First-principles data

We ran r²SCAN on PrAgSe2 (P21/c) and found that its B0 is 60 GPa.